DFT results

Within r²SCAN+U, V7K4SbO20 (No. 7) (remark: the magnetic order is undecided) is found to have a total magnetic moment per atom of 0.06 μB/atom.
Within r²SCAN+D4, WO2Cl2 (No. 26) is found to have a mean atomic volume of 23.7 Å3/atom.
ReMgH9 (No. 174) was studied in HSE06, where its computed minimum direct energy gap equals 6.00 eV.
VF4 (No. 14) was studied in r²SCANh, where its computed band gap equals 3.07 eV.